cubic InSb(110)/cubic HoNiSb(110)
functional: r2SCAN+rVV10 with HSE06 band edges
remark: 4f levels left out
valence band offset of InSb with respect to HoNiSb: -0.30 eV
conduction band offset of InSb with respect to HoNiSb: -0.62 eV

tetragonal ZnSnSb₂(110)/cubic InSb(110)
functional: r2SCAN+rVV10
remark: not checked against measurements
valence band offset of ZnSnSb₂ with respect to InSb: 0.14 eV
conduction band offset of ZnSnSb₂ with respect to InSb: 0.31 eV